First-principles data

1. GaAlCs₂C₄O₁₂ (space group P-1, No. 2), +2% uniaxial strain along [100]: HSE06 hybrid DFT calculated VBM–CBM gap 6.1 eV
2. AlIn₅P₄As₂ (space group P3m1, No. 156), +1% biaxial strain in the (11-20) plane: HSE06 hybrid DFT calculated VBM–CBM gap 0.9 eV
3. MoTiW₂S₈ (space group P3m1, No. 156), -0.8% biaxial strain in the (0001) plane: r2SCAN meta-GGA calculated VBM–CBM gap 0.0 eV
4. Al₂BiLaO₆ (space group P4/mmm, No. 123): evGW@r2SCAN calculated VBM–CBM gap 4.7 eV
5. Mn₆S₄SeTe (space group Cm, No. 8), +1% uniaxial strain along [001]: DFT (PBEsol) (remark: not the ground state) calculated VBM–CBM gap 0.0 eV
6. Zn₅CdS₅Se (space group P3m1, No. 156): HSE06 hybrid DFT calculated VBM–CBM gap 2.6 eV
7. LaLiO₂ (space group P4/nmm, No. 129), on the lattice of LiYO2: HSE06 hybrid DFT calculated VBM–CBM gap 2.1 eV
8. CaMn2O8 (space group P-3m1): DD-RSH-CAM calculated VBM–CBM gap 4.6 eV
9. Y5Si2O12 (space group C2/m): DFT (PBEsol) calculated VBM–CBM gap 0.0 eV
10. Bi2Te3-type In₂Te₃: OFR2 calculated VBM–CBM gap 0.0 eV; vs experiment: In2Te3 (F-43m): band gap = 1.2 eV
11. ZrCo2Al (space group Fm-3m), on the lattice of ZrCo2Ga: PBEsol+DMFT calculated VBM–CBM gap 0.0 eV
12. CuAlS₂ (space group R-3m, No. 166), on the lattice of ScCuS2: DFT (PBEsol) calculated VBM–CBM gap 1.5 eV; vs experiment: unstrained CuAlS2 (chalcopyrite, I-42d): band gap = 3.5 eV